Simulation summary

Q: What does r2SCAN give for AlW2Ti (#44)?
A: The lattice constant a is 3.284 Å, the lattice constant b is 4.420 Å, the lattice constant c is 8.719 Å, the density is 11.61 g/cm³, the mean distance to the nearest neighbour is 2.658 Å and the mean distance from Al to its 14 nearest neighbours is 2.927 Å.